| Crystal | Symmetry | System | Functional | Result |
|---|---|---|---|---|
| AlScYN3 | #156 | +0.8% [1-100] uniaxial strain | PET-OMat-S+D3(BJ) (machine-learned potential) | E_strain 0.590 meV/atom; axial stress under uniaxial loading (tensile positive) 2.116 GPa |
| AlNiCoMn | #99 | [110], [001] shear strain component = +2.25% | SevenNet-l3i5 (machine-learned potential) | E_strain 1.643 meV/atom; shear stress τ 2.008 GPa |